Simulation summary

compound	symmetry	case	theory	result
TiZrScAgTe6	No. 149	(0001) surface	the study of adsorption in HSE06 (starting from r²SCAN's structures)	hybrid-DFT (HSE06) adsorption energy for *H 1.09 eV; HSE06 adsorption energy of CO -0.63 eV; atomic hydrogen adsorption energy minus CO adsorption energy with the HSE06 hybrid functional 1.72 eV
hafnium germanide (HfGe)	No. 11	(410) surface	the study of adsorption in HSE06 (starting from r²SCAN's structures)	hybrid-DFT (HSE06) adsorption energy for *H -0.28 eV; hybrid-DFT (HSE06) adsorption energy for *N -0.73 eV; E_ads(H) − E_ads(N) (HSE06) 0.45 eV